{"compound": "nickel monoaluminide", "space_group": "No. 221", "system": "self-supporting film (orientation (110), thickness 0.61 nm), 3 atomic planes, ordered array of 8.6 Cl adatoms per nm² on the upper surface", "method": "r²SCAN", "relaxed interlayer spacing (layers 1 and 2 from the top) [Å]": 1.964, "relaxed interlayer spacing (layers 2 and 3 from the top) [Å]": 2.022}
{"compound": "titanium(III) nitride", "space_group": "No. 225", "system": "self-supporting film (orientation (100), thickness 0.85 nm), thickness of 4 atomic planes", "method": "r²SCAN", "relaxed interlayer spacing (layers 1 and 2 from the top) [Å]": 2.088, "relaxed interlayer spacing (layers 2 and 3 from the top) [Å]": 2.105, "relaxed interlayer spacing (layers 3 and 4 from the top) [Å]": 2.088}
{"compound": "nickel disilicide", "space_group": "No. 225", "system": "self-supporting film (orientation (111), thickness 0.62 nm), 6 atomic planes, both surfaces ending in Si 0.78 Å above the adjacent Ni plane as cut, ordered F overlayer adsorbed on the upper surface at a coverage of 8 atoms nm⁻²", "method": "r²SCAN", "relaxed interlayer spacing (layers 1 and 2 from the top) [Å]": 0.937, "relaxed interlayer spacing (layers 2 and 3 from the top) [Å]": 0.607, "relaxed interlayer spacing (layers 3 and 4 from the top) [Å]": 1.666}
{"compound": "iridium", "space_group": "No. 225", "system": "self-supporting film (orientation (100), thickness 1.16 nm), 6 atomic planes, ordered array of 6.7 Cl adatoms per nm² on the upper surface", "method": "r²SCAN", "relaxed interlayer spacing (layers 1 and 2 from the top) [Å]": 1.859, "relaxed interlayer spacing (layers 2 and 3 from the top) [Å]": 1.928, "relaxed interlayer spacing (layers 3 and 4 from the top) [Å]": 1.940}
{"compound": "osmium", "space_group": "No. 194", "system": "self-supporting film (orientation (0001), thickness 3.02 nm), thickness of 14 atomic planes", "method": "r²SCAN", "relaxed interlayer spacing (layers 1 and 2 from the top) [Å]": 2.079, "relaxed interlayer spacing (layers 2 and 3 from the top) [Å]": 2.158, "relaxed interlayer spacing (layers 3 and 4 from the top) [Å]": 2.180}
{"compound": "TaN", "space_group": "P-6m2", "system": "free-standing 0.51 nm thick (10-10) film, 4 atomic layers, unlike faces with the top one Ta-terminated", "method": "r²SCAN", "relaxed interlayer spacing (layers 1 and 2 from the top) [Å]": 0.866, "relaxed interlayer spacing (layers 2 and 3 from the top) [Å]": 1.728, "relaxed interlayer spacing (layers 3 and 4 from the top) [Å]": 0.622}
{"compound": "elemental tantalum", "space_group": "No. 229", "system": "self-supporting film (orientation (110), thickness 3.98 nm), thickness of 17 atomic planes", "method": "r²SCAN", "relaxed interlayer spacing (layers 1 and 2 from the top) [Å]": 2.231, "relaxed interlayer spacing (layers 2 and 3 from the top) [Å]": 2.340, "relaxed interlayer spacing (layers 3 and 4 from the top) [Å]": 2.338}
{"compound": "cobalt disilicide", "space_group": "No. 225", "system": "self-supporting film (orientation (100), thickness 0.71 nm), 5 atomic layers thick, Si-terminated top and bottom, top side covered with 7.1 ordered H adatoms per nm²", "method": "r²SCAN", "relaxed interlayer spacing (layers 1 and 2 from the top) [Å]": 1.282, "relaxed interlayer spacing (layers 2 and 3 from the top) [Å]": 1.349, "relaxed interlayer spacing (layers 3 and 4 from the top) [Å]": 1.312}
{"compound": "cobalt monoaluminide", "space_group": "No. 221", "system": "self-supporting film (orientation (111), thickness 0.73 nm), 9-layer slab, Al-terminated on both sides", "method": "GGA-PBEsol", "relaxed interlayer spacing (layers 1 and 2 from the top) [Å]": 0.860, "relaxed interlayer spacing (layers 2 and 3 from the top) [Å]": 0.666, "relaxed interlayer spacing (layers 3 and 4 from the top) [Å]": 0.925}
{"compound": "titanium monosilicide", "space_group": "No. 62", "system": "self-supporting film (orientation (010), thickness 0.73 nm), thickness of 4 atomic planes", "method": "r²SCAN", "relaxed interlayer spacing (layers 1 and 2 from the top) [Å]": 1.761, "relaxed interlayer spacing (layers 2 and 3 from the top) [Å]": 1.853, "relaxed interlayer spacing (layers 3 and 4 from the top) [Å]": 1.761}
{"compound": "copper", "space_group": "No. 225", "system": "self-supporting film (orientation (100), thickness 2.32 nm), thickness of 13 atomic planes", "method": "r²SCAN", "relaxed interlayer spacing (layers 1 and 2 from the top) [Å]": 1.735, "relaxed interlayer spacing (layers 2 and 3 from the top) [Å]": 1.798, "relaxed interlayer spacing (layers 3 and 4 from the top) [Å]": 1.793}
{"compound": "TiAl", "space_group": "P4/mmm", "system": "free-standing 0.7 nm thick (110) film, indices of the four-atom cell, 5 atomic layers, both faces Al-terminated", "method": "r²SCAN", "remark": "magnetic here, unlike the bulk, perhaps spuriously", "relaxed interlayer spacing (layers 1 and 2 from the top) [Å]": 1.278, "relaxed interlayer spacing (layers 2 and 3 from the top) [Å]": 1.433, "relaxed interlayer spacing (layers 3 and 4 from the top) [Å]": 1.433}
{"compound": "copper dialuminide", "space_group": "No. 140", "system": "self-supporting film (orientation (110), thickness 0.57 nm), 5-atomic-layer slab with two Al-terminated surfaces, each cleaved 1.35 Å above the underlying Al layer, top side carrying an ordered Cl adlayer of 4.9 × 10¹⁴ atoms/cm²", "method": "r²SCAN", "relaxed interlayer spacing (layers 1 and 2 from the top) [Å]": 1.398, "relaxed interlayer spacing (layers 2 and 3 from the top) [Å]": 0.647, "relaxed interlayer spacing (layers 3 and 4 from the top) [Å]": 0.990}
{"compound": "Ru", "space_group": "P63/mmc", "system": "free-standing 0.41 nm thick (11-20) film, 3 atomic layers", "method": "r²SCAN", "remark": "magnetic here, unlike the bulk, perhaps spuriously", "relaxed interlayer spacing (layers 1 and 2 from the top) [Å]": 1.235, "relaxed interlayer spacing (layers 2 and 3 from the top) [Å]": 1.235}
{"compound": "moly disilicide", "space_group": "No. 139", "system": "self-supporting film (orientation (110), thickness 1.81 nm), thickness of 8 atomic planes", "method": "r²SCAN", "relaxed interlayer spacing (layers 1 and 2 from the top) [Å]": 2.220, "relaxed interlayer spacing (layers 2 and 3 from the top) [Å]": 2.272, "relaxed interlayer spacing (layers 3 and 4 from the top) [Å]": 2.264}
{"compound": "wolfram", "space_group": "No. 229", "system": "self-supporting film (orientation (100), thickness 1.11 nm), thickness of 7 atomic planes", "method": "r²SCAN", "remark": "the relaxation wasn't fully converged; magnetic here, unlike the bulk, perhaps spuriously", "relaxed interlayer spacing (layers 1 and 2 from the top) [Å]": 1.402, "relaxed interlayer spacing (layers 2 and 3 from the top) [Å]": 1.623, "relaxed interlayer spacing (layers 3 and 4 from the top) [Å]": 1.568}
{"compound": "molybdenum monophosphide", "space_group": "No. 187", "system": "self-supporting film (orientation (10-10), thickness 0.84 nm), P-terminated upper face, dissimilar lower face, 6 atomic layers", "method": "r²SCAN", "relaxed interlayer spacing (layers 1 and 2 from the top) [Å]": 1.019, "relaxed interlayer spacing (layers 2 and 3 from the top) [Å]": 1.836, "relaxed interlayer spacing (layers 3 and 4 from the top) [Å]": 0.964}
{"compound": "titanium disilicide", "space_group": "No. 70", "system": "self-supporting film (orientation (001), thickness 1.07 nm), a < b < c setting, 5 atomic planes", "method": "r²SCAN", "remark": "magnetic here, unlike the bulk, perhaps spuriously", "relaxed interlayer spacing (layers 1 and 2 from the top) [Å]": 2.116, "relaxed interlayer spacing (layers 2 and 3 from the top) [Å]": 2.137, "relaxed interlayer spacing (layers 3 and 4 from the top) [Å]": 2.137}